Computed values

Al2BPAs2 in P3m1, biaxially strained by +0.5% in the (0001) plane / MACE-MPA-0 (machine-learned potential) / E(ε) − E(0) 0.380 meV per atom / average in-plane stress (σxx + σyy)/2 (tensile > 0) 0.629 GPa
MgZnO2 in C2/m, -3% uniaxial strain along [010], other dimensions held / MACE-MPA-0+D3(BJ) (machine-learned potential) / E(ε) − E(0) 8.550 meV per atom / applied uniaxial stress (σ > 0 for tension) -9.691 GPa
half-Heusler YNiSb, biaxially strained by -1.2% in the (001) plane / PBEsol / E(ε) − E(0) 4.609 meV per atom / average in-plane stress (σxx + σyy)/2 (tensile > 0) -2.972 GPa
Sn2Pt2S7Te in Cm, sheared by +1.8% between the [001] and [010] axes / PET-MAD-S 1.6 (machine-learned potential) / E(ε) − E(0) 0.500 meV per atom / σ_shear 0.375 GPa
InGa2N3 in P3m1, +2.4% biaxial strain in the (0001) plane, other dimensions held / PBEsol / E(ε) − E(0) 15.62 meV per atom / average in-plane stress (σxx + σyy)/2 (tensile > 0) 8.421 GPa
MgZn2Se3 in I-4m2, (001) plane strained biaxially by -3%, remaining dimensions unchanged / PET-OMat-S (machine-learned potential) / E(ε) − E(0) 16.80 meV per atom / average in-plane stress (σxx + σyy)/2 (tensile > 0) -3.867 GPa
BiSbSTeSe in Cm, -1% biaxial strain in the (100) plane / PET-OMat-S+D3(BJ) (machine-learned potential) / E(ε) − E(0) 1.006 meV per atom / average in-plane stress (σxx + σyy)/2 (tensile > 0) -0.582 GPa
Si4C3Ge in P-43m, biaxially strained by +1% in the (001) plane / PET-OMAD-S (machine-learned potential) / E(ε) − E(0) 2.126 meV per atom / average in-plane stress (σxx + σyy)/2 (tensile > 0) 2.680 GPa
BaAu2P4 in Fddd, (010) plane strained biaxially by +2%, remaining dimensions unchanged / r²SCAN / E(ε) − E(0) 5.885 meV per atom / average in-plane stress (σxx + σyy)/2 (tensile > 0) 1.930 GPa
CrRh2 in P63/mmc, +1% biaxial strain in the (11-20) plane / SevenNet-l3i5 (machine-learned potential) / E(ε) − E(0) 2.377 meV per atom / average in-plane stress (σxx + σyy)/2 (tensile > 0) 2.888 GPa
ordered Mg0.5Zn0.5S in P-4m2, biaxially strained by +1% in the (001) plane / OFR2 / E(ε) − E(0) 0.549 meV per atom / average in-plane stress (σxx + σyy)/2 (tensile > 0) 0.726 GPa
Cd3ZnS3Te in P3m1, biaxially strained by -3% in the (0001) plane / PBEsol / E(ε) − E(0) 13.23 meV per atom / average in-plane stress (σxx + σyy)/2 (tensile > 0) -2.865 GPa
Mg2CdHgTe4 in P3m1, biaxially strained by -1% in the (0001) plane / PBEsol / E(ε) − E(0) 1.436 meV per atom / average in-plane stress (σxx + σyy)/2 (tensile > 0) -0.684 GPa
InGa3NP2As in Pmm2, biaxially strained by -3% in the (001) plane / MACE-MPA-0 (machine-learned potential) / E(ε) − E(0) 11.47 meV per atom / average in-plane stress (σxx + σyy)/2 (tensile > 0) -3.079 GPa
Cd3HgS2Se2 in R3m, (10-10) plane strained biaxially by +3%, remaining dimensions unchanged / optB88-vdW / E(ε) − E(0) 16.53 meV per atom / average in-plane stress (σxx + σyy)/2 (tensile > 0) 2.898 GPa
Rb2SeCl4IBr in I4mm, biaxially strained by -1.2% in the (110) plane / PBEsol / E(ε) − E(0) 0.666 meV per atom / average in-plane stress (σxx + σyy)/2 (tensile > 0) -0.302 GPa
cubic zinc peroxide, biaxially strained by +1% in the (001) plane / r²SCAN / E(ε) − E(0) 1.534 meV per atom / average in-plane stress (σxx + σyy)/2 (tensile > 0) 2.491 GPa
zirconium monogermanide (ZrGe) in Cmcm, biaxially strained by +3% in the (001) plane / PET-OMAD-S (machine-learned potential) / E(ε) − E(0) 19.72 meV per atom / average in-plane stress (σxx + σyy)/2 (tensile > 0) 5.347 GPa
In2Ga2S3Se in R3m, (0001) plane strained biaxially by +2%, remaining dimensions unchanged / rVV10 / E(ε) − E(0) 6.228 meV per atom / average in-plane stress (σxx + σyy)/2 (tensile > 0) 1.850 GPa
tetragonal zircon bismuth vanadate, under uniaxial strain of +4.5% in the [001] direction, other dimensions fixed / r²SCAN / E(ε) − E(0) 21.84 meV per atom / applied uniaxial stress (σ > 0 for tension) 10.43 GPa
PbBr3 in C2/m, sheared by +3.38% between the [100] and [010] axes / rev-vdW-DF2 / E(ε) − E(0) 1.434 meV per atom / σ_shear 0.347 GPa
fcc Ca in Fm-3m, +3% uniaxial strain along [111], other dimensions held / MEAM (force field) / E(ε) − E(0) 3.612 meV per atom / applied uniaxial stress (σ > 0 for tension) 0.856 GPa
BaSrPb4Te6 in C2/m, -1.2% uniaxial strain along [010] / rev-vdW-DF2 / E(ε) − E(0) 0.679 meV per atom / applied uniaxial stress (σ > 0 for tension) -0.480 GPa
magnesium orthosilicate (Mg2SiO4) in Fd-3m, under uniaxial strain of +3% in the [111] direction, other dimensions fixed / PET-MAD-S 1.6 (machine-learned potential) / E(ε) − E(0) 9.250 meV per atom / applied uniaxial stress (σ > 0 for tension) 10.30 GPa
InGa5Sb6 in P3m1, -3% biaxial strain in the (10-10) plane, other dimensions held / PET-OMat-S (machine-learned potential) / E(ε) − E(0) 19.20 meV per atom / average in-plane stress (σxx + σyy)/2 (tensile > 0) -3.531 GPa
InAl2B2N5 in Imm2, uniaxial [001] strain of -1.5% / PBEsol / E(ε) − E(0) 2.153 meV per atom / applied uniaxial stress (σ > 0 for tension) -4.931 GPa
rock-salt tin telluride in Fm-3m, biaxially strained by +2% in the (111) plane / LDA / E(ε) − E(0) 5.664 meV per atom / average in-plane stress (σxx + σyy)/2 (tensile > 0) 1.460 GPa
Pb4SSe2Te in P4/mmm, (001) plane strained biaxially by +1%, remaining dimensions unchanged / GFN1-xTB (tight binding) / E(ε) − E(0) 4.671 meV per atom / average in-plane stress (σxx + σyy)/2 (tensile > 0) 2.811 GPa
ordered InSe0.25S0.75 in Cm, biaxially strained by -0.5% in the (100) plane / r²SCAN+D3(BJ) / E(ε) − E(0) 0.402 meV per atom / average in-plane stress (σxx + σyy)/2 (tensile > 0) -0.475 GPa
Cs2OsO2F4 in C2/m, -2.4% uniaxial strain along [001] / SevenNet-l3i5 (machine-learned potential) / E(ε) − E(0) 0.621 meV per atom / applied uniaxial stress (σ > 0 for tension) -0.426 GPa
LiLuNiSn in F-43m, +2% biaxial strain in the (001) plane / OFR2 / E(ε) − E(0) 7.326 meV per atom / average in-plane stress (σxx + σyy)/2 (tensile > 0) 3.572 GPa
antiperovskite Ca3SnO in Pm-3m, -3% uniaxial strain along [111] / rev-vdW-DF2 / E(ε) − E(0) 7.915 meV per atom / applied uniaxial stress (σ > 0 for tension) -3.826 GPa